DFT results

| formula | case | theory | remark | result |
|---|---|---|---|---|
| aqueous conversion of [CeF(OH)(H2O)5]⁺ (distorted capped trigonal prismatic, doublet) to [CeF(OH)(H2O)3]⁺ (trigonal bipyramidal, doublet) | any H2O consumed or released counted as liquid water | LC-ωPBE-D3(BJ)/SMD//B3LYP-D4 with no outer waters | not checked against measurements | standard Gibbs energy change at 25 °C -16.2 kJ/mol |
| aqueous cleavage of the Si-O bond of Si(OH)-O at a corner of the prism Si6O9, on the edge between its two triangles, whose other corners bear H (a cluster model of SiO2) by water | 3 additional explicit water molecules, pure water, associative mechanism | ωB97M-V/C-PCM//B3LYP-D4 | this method missed its lab check; in ωB97M-V/SMD it lies below a neighboring minimum, so is no barrier from that side | Gibbs energy of the second transition state relative to the separated reactants (2 H transfers, 25 °C) 87.5 kJ/mol |